DFT results

formula	system	method	remark	infrared band strength per cell, summed over the two in-plane axes [km/mol]
α-cristobalite SiO2(101) slab bearing 4.9 single silanols (≡Si-OH) per square nanometer of surface	band of the O-H stretch of OH bonded to Si (the lower in wavenumber of 2 such; one mode per cell) at the reacting site after the step Y-O-H* + HfCl4 → Y-O-HfCl3* + HCl (earlier: YCp3 binds at O-H and loses Cp as CpH, then H2O replaces the grafted group's Cp with OH, releasing CpH (twice)), simulation cell of 1.6 nm²	DFT (PBEsol)	not checked against measurements; another conformer than in r2SCAN+rVV10; one OH had gained or lost an atom beforehand, which the equation doesn't show; the product may have lower forms; rough, from few k-points	74